Calculated properties

Within DFT-HSE06, $\mathrm{P_{As}}$ in Cu$_{9}$SbAs$_{2}$S$_{12}$ (space group I$\bar{4}$2m) (1 of 4 replaced) is found to have a substitutional energy of -0.67 eV. Within DFT-r2SCAN, $\mathrm{Bi_{Te}}$ (site 2 of 3) in Cd$_{4}$HgSe$_{2}$Te$_{3}$ (space group Cm) (1 of 9 replaced) is found to have a substitutional energy of 1.43 eV. $\mathrm{Pd_{As}}$ in Cu$_{3}$AsS$_{4}$ (space group P$\bar{4}$3m) (1 of 4 replaced) was studied in optB88-vdW (remark: doubtful: it includes the strain energy of another functional's geometry), where its substitutional energy equals 0.06 eV. $\mathrm{Pt_{Ag}}$ in Rb$_{2}$AgBr$_{3}$ (space group Pnma) (1 of 8 replaced) was studied in r²SCAN+rVV10 (remark: doubtful: it includes the strain energy of another functional's geometry), where its substitutional energy equals 2.69 eV.